B12 Ca1 La1 (Fm-3m, #225) by r²SCAN → heat of formation -0.55 eV atom⁻¹
MgTiFe4 (F-43m) by r²SCAN → bulk modulus B_0 107 GPa
Au1 Nb1 (Cmme, #67) by r²SCAN → V/N 17.6 Å^3/atom
Ni1 Pt2 Ru1 (I4/mmm, #139) by r²SCAN → V/N 13.7 Å^3/atom
Ca1 Co1 Mg14 O16 (Pmmm, #47) by HSE → largest magnitude of the magnetisation integrated over one Co-centred atomic sphere 2.57 μB
C1 Ga1 Nb1 Ta1 (P-3m1, #164) by r²SCAN → heat of formation -0.59 eV atom⁻¹
As1 Ba2 Rh1 (Amm2, #38) by r2SCAN+rVV10 → V/N 29.8 Å^3/atom
Ir1 Ti2 Zn5 (Pbam, #55) by r²SCAN → Ti 3d projected DOS at the Fermi level (states/eV per Ti atom) 1.27, Ir 5d projected DOS at the Fermi level (states/eV per Ir atom) 0.43, Zn 3d projected DOS at the Fermi level (states/eV per Zn atom) 0.013